Calculated properties

Ca3(BO3)2 in Pnnm | r²SCAN, quasi-harmonic to first order | mean linear thermal expansion at 300 K by r2SCAN: 8.4 10⁻⁶/K | mean linear thermal expansion from 300 to 1000 K by r2SCAN: 9.8 10⁻⁶/K | mean Grüneisen parameter at 300 K by r2SCAN: 1.10 | thermal pressure coefficient at 300 K by r2SCAN: 2.46 MPa/K
BeB2O4 in R-3 | r²SCAN, quasi-harmonic to first order | mean linear thermal expansion at 300 K by r2SCAN: 2.8 10⁻⁶/K | mean linear thermal expansion from 300 to 1000 K by r2SCAN: 5.5 10⁻⁶/K | mean Grüneisen parameter at 300 K by r2SCAN: 0.82 | thermal pressure coefficient at 300 K by r2SCAN: 2.17 MPa/K
BeGaBO4 in R-3 | r²SCAN, quasi-harmonic to first order | mean linear thermal expansion at 300 K by r2SCAN: 2.8 10⁻⁶/K | mean linear thermal expansion from 300 to 1000 K by r2SCAN: 5.2 10⁻⁶/K | mean Grüneisen parameter at 300 K by r2SCAN: 0.52 | thermal pressure coefficient at 300 K by r2SCAN: 1.40 MPa/K
MgZr(BO3)2 in R-3 | r²SCAN, quasi-harmonic to first order | mean linear thermal expansion at 300 K by r2SCAN: 6.4 10⁻⁶/K | mean linear thermal expansion from 300 to 1000 K by r2SCAN: 8.0 10⁻⁶/K | mean Grüneisen parameter at 300 K by r2SCAN: 1.03 | thermal pressure coefficient at 300 K by r2SCAN: 2.68 MPa/K
BaYbF4 in I41/amd | r²SCAN, quasi-harmonic to first order | mean linear thermal expansion at 300 K by r2SCAN: 20.3 10⁻⁶/K | mean Grüneisen parameter at 300 K by r2SCAN: 1.89 | thermal pressure coefficient at 300 K by r2SCAN: 4.30 MPa/K
SrCa3Al6O12 in R3m | r²SCAN, quasi-harmonic to first order | mean linear thermal expansion at 300 K by r2SCAN: 4.2 10⁻⁶/K | mean linear thermal expansion from 300 to 1000 K by r2SCAN: 5.8 10⁻⁶/K | mean Grüneisen parameter at 300 K by r2SCAN: 0.36 | thermal pressure coefficient at 300 K by r2SCAN: 0.62 MPa/K
SrCa3Sn4O12 in Pm | r²SCAN, quasi-harmonic to first order | mean linear thermal expansion at 300 K by r2SCAN: 8.1 10⁻⁶/K | mean linear thermal expansion from 300 to 1000 K by r2SCAN: 9.5 10⁻⁶/K | mean Grüneisen parameter at 300 K by r2SCAN: 1.49 | thermal pressure coefficient at 300 K by r2SCAN: 3.88 MPa/K | thermal expansion along a at 300 K by r2SCAN: 12.0 10⁻⁶/K | thermal expansion along b at 300 K by r2SCAN: 10.8 10⁻⁶/K
Y2WN4 in Pnma | r²SCAN, quasi-harmonic to first order | mean linear thermal expansion at 300 K by r2SCAN: 5.9 10⁻⁶/K | mean linear thermal expansion from 300 to 1000 K by r2SCAN: 6.9 10⁻⁶/K | mean Grüneisen parameter at 300 K by r2SCAN: 1.15 | thermal pressure coefficient at 300 K by r2SCAN: 2.31 MPa/K
Lu4Zr3O12 in P-1 | r²SCAN, quasi-harmonic to first order | mean linear thermal expansion at 300 K by r2SCAN: 6.1 10⁻⁶/K | mean linear thermal expansion from 300 to 1000 K by r2SCAN: 7.3 10⁻⁶/K | mean Grüneisen parameter at 300 K by r2SCAN: 1.23 | thermal pressure coefficient at 300 K by r2SCAN: 3.14 MPa/K
AuGaO2 in R-3m | r²SCAN, quasi-harmonic to first order | mean linear thermal expansion at 300 K by r2SCAN: 8.0 10⁻⁶/K | mean linear thermal expansion from 300 to 1000 K by r2SCAN: 9.3 10⁻⁶/K | mean Grüneisen parameter at 300 K by r2SCAN: 1.49 | thermal pressure coefficient at 300 K by r2SCAN: 4.05 MPa/K
hexagonal TaSi2 | r²SCAN, quasi-harmonic to first order | mean linear thermal expansion at 300 K by r2SCAN: 7.0 10⁻⁶/K | mean linear thermal expansion from 300 to 1000 K by r2SCAN: 7.7 10⁻⁶/K | mean Grüneisen parameter at 300 K by r2SCAN: 1.59 | thermal pressure coefficient at 300 K by r2SCAN: 4.01 MPa/K [expt.: linear thermal expansion coefficient 8.8 10⁻⁶/K (298 K)]
Cu4ZnSn in F-43m | r²SCAN, quasi-harmonic to first order | mean linear thermal expansion at 300 K by r2SCAN: 22.5 10⁻⁶/K | mean Grüneisen parameter at 300 K by r2SCAN: 2.84 | thermal pressure coefficient at 300 K by r2SCAN: 8.22 MPa/K
MnCu3 in P63/mmc | r²SCAN, quasi-harmonic to first order | mean linear thermal expansion at 300 K by r2SCAN: 16.1 10⁻⁶/K | mean linear thermal expansion from 300 to 1000 K by r2SCAN: 16.7 10⁻⁶/K | mean Grüneisen parameter at 300 K by r2SCAN: 2.00 | thermal pressure coefficient at 300 K by r2SCAN: 6.37 MPa/K
anatase HfO2 | r²SCAN, quasi-harmonic to first order | mean linear thermal expansion at 300 K by r2SCAN: 1.7 10⁻⁶/K | mean linear thermal expansion from 300 to 1000 K by r2SCAN: 2.7 10⁻⁶/K | mean Grüneisen parameter at 300 K by r2SCAN: 0.44 | thermal pressure coefficient at 300 K by r2SCAN: 0.99 MPa/K [expt.: HfO2 (phase not stated): linear thermal expansion coefficient 6.5 10⁻⁶/K (technical insulator ceramic)]
ZnO in P63mc | r²SCAN, quasi-harmonic to first order | mean linear thermal expansion at 300 K by r2SCAN: 3.8 10⁻⁶/K | mean linear thermal expansion from 300 to 1000 K by r2SCAN: 5.4 10⁻⁶/K | mean Grüneisen parameter at 300 K by r2SCAN: 0.60 | thermal pressure coefficient at 300 K by r2SCAN: 1.69 MPa/K [expt.: ZnO (hexagonal, P63mc): linear thermal expansion coefficient 4 10⁻⁶/K (single crystal, whisker); ZnO (zincite, P63mc): Grüneisen parameter 0.814 (298 K)]
Ag4Zn in Pnma | r²SCAN, quasi-harmonic to first order | mean linear thermal expansion at 300 K by r2SCAN: 21.5 10⁻⁶/K | mean Grüneisen parameter at 300 K by r2SCAN: 2.68 | thermal pressure coefficient at 300 K by r2SCAN: 6.54 MPa/K
chalcopyrite MgSiAs2 in I-42d | r²SCAN, quasi-harmonic to first order | mean linear thermal expansion at 300 K by r2SCAN: 5.0 10⁻⁶/K | mean linear thermal expansion from 300 to 1000 K by r2SCAN: 5.8 10⁻⁶/K | mean Grüneisen parameter at 300 K by r2SCAN: 0.61 | thermal pressure coefficient at 300 K by r2SCAN: 0.95 MPa/K | thermal expansion along a at 300 K by r2SCAN: 8.9 10⁻⁶/K | thermal expansion along b at 300 K by r2SCAN: 8.9 10⁻⁶/K
KNa4Ca4(AsO4)4F in I-4 | r²SCAN, quasi-harmonic to first order | mean linear thermal expansion at 300 K by r2SCAN: 17.2 10⁻⁶/K | mean linear thermal expansion from 300 to 1000 K by r2SCAN: 18.6 10⁻⁶/K | mean Grüneisen parameter at 300 K by r2SCAN: 1.42 | thermal pressure coefficient at 300 K by r2SCAN: 3.44 MPa/K
MgCu3 in P63/mmc | r²SCAN, quasi-harmonic to first order | mean linear thermal expansion at 300 K by r2SCAN: 18.3 10⁻⁶/K | mean Grüneisen parameter at 300 K by r2SCAN: 1.90 | thermal pressure coefficient at 300 K by r2SCAN: 5.69 MPa/K
C15 HfCo2 | r²SCAN, quasi-harmonic to first order | mean linear thermal expansion at 300 K by r2SCAN: 8.7 10⁻⁶/K | mean linear thermal expansion from 300 to 1000 K by r2SCAN: 9.2 10⁻⁶/K | mean Grüneisen parameter at 300 K by r2SCAN: 1.64 | thermal pressure coefficient at 300 K by r2SCAN: 4.70 MPa/K
Mg3MoO6 in R3 | r²SCAN, quasi-harmonic to first order | mean linear thermal expansion at 300 K by r2SCAN: 9.6 10⁻⁶/K | mean linear thermal expansion from 300 to 1000 K by r2SCAN: 11.4 10⁻⁶/K | mean Grüneisen parameter at 300 K by r2SCAN: 1.42 | thermal pressure coefficient at 300 K by r2SCAN: 4.12 MPa/K
YNbN2 in P63/mmc | r²SCAN, quasi-harmonic to first order | mean linear thermal expansion at 300 K by r2SCAN: 5.6 10⁻⁶/K | mean linear thermal expansion from 300 to 1000 K by r2SCAN: 6.7 10⁻⁶/K | mean Grüneisen parameter at 300 K by r2SCAN: 1.57 | thermal pressure coefficient at 300 K by r2SCAN: 4.02 MPa/K
PtHfO4 in P2/m | r²SCAN, quasi-harmonic to first order | mean linear thermal expansion at 300 K by r2SCAN: 3.4 10⁻⁶/K | mean linear thermal expansion from 300 to 1000 K by r2SCAN: 4.6 10⁻⁶/K | mean Grüneisen parameter at 300 K by r2SCAN: 0.85 | thermal pressure coefficient at 300 K by r2SCAN: 2.23 MPa/K
GeSi3S8 in P-4 | r²SCAN+rVV10, quasi-harmonic to first order | mean linear thermal expansion at 300 K by r2SCAN: 9.9 10⁻⁶/K | mean linear thermal expansion from 300 to 1000 K by r2SCAN: 10.8 10⁻⁶/K | mean Grüneisen parameter at 300 K by r2SCAN: 0.55 | thermal pressure coefficient at 300 K by r2SCAN: 0.85 MPa/K
V3Cr3Al2 in Ia-3d | r²SCAN, quasi-harmonic to first order | mean linear thermal expansion at 300 K by r2SCAN: 10.7 10⁻⁶/K | mean linear thermal expansion from 300 to 1000 K by r2SCAN: 11.6 10⁻⁶/K | mean Grüneisen parameter at 300 K by r2SCAN: 1.15 | thermal pressure coefficient at 300 K by r2SCAN: 3.17 MPa/K
ScSbO4 in Pnc2 | r²SCAN, quasi-harmonic to first order | mean linear thermal expansion at 300 K by r2SCAN: 4.3 10⁻⁶/K | mean linear thermal expansion from 300 to 1000 K by r2SCAN: 5.7 10⁻⁶/K | mean Grüneisen parameter at 300 K by r2SCAN: 0.89 | thermal pressure coefficient at 300 K by r2SCAN: 2.30 MPa/K
CdAl2S4 in Cmcm | r²SCAN, quasi-harmonic to first order | mean linear thermal expansion at 300 K by r2SCAN: 8.2 10⁻⁶/K | mean linear thermal expansion from 300 to 1000 K by r2SCAN: 9.1 10⁻⁶/K | mean Grüneisen parameter at 300 K by r2SCAN: 0.46 | thermal pressure coefficient at 300 K by r2SCAN: 0.69 MPa/K
CaHf(BO3)2 in R-3 | r²SCAN, quasi-harmonic to first order | mean linear thermal expansion at 300 K by r2SCAN: 5.8 10⁻⁶/K | mean linear thermal expansion from 300 to 1000 K by r2SCAN: 7.1 10⁻⁶/K | mean Grüneisen parameter at 300 K by r2SCAN: 0.85 | thermal pressure coefficient at 300 K by r2SCAN: 2.00 MPa/K | thermal expansion along a at 300 K by r2SCAN: 2.1 10⁻⁶/K | thermal expansion along b at 300 K by r2SCAN: 2.1 10⁻⁶/K
Hf3TiAl3 in P6mm | r²SCAN, quasi-harmonic to first order | mean linear thermal expansion at 300 K by r2SCAN: 7.8 10⁻⁶/K | mean linear thermal expansion from 300 to 1000 K by r2SCAN: 8.3 10⁻⁶/K | mean Grüneisen parameter at 300 K by r2SCAN: 1.36 | thermal pressure coefficient at 300 K by r2SCAN: 2.84 MPa/K
Be3PoTe2 in P3m1 | r²SCAN+rVV10, quasi-harmonic to first order | mean linear thermal expansion at 300 K by r2SCAN: 8.1 10⁻⁶/K | mean linear thermal expansion from 300 to 1000 K by r2SCAN: 9.7 10⁻⁶/K | mean Grüneisen parameter at 300 K by r2SCAN: 0.93 | thermal pressure coefficient at 300 K by r2SCAN: 1.37 MPa/K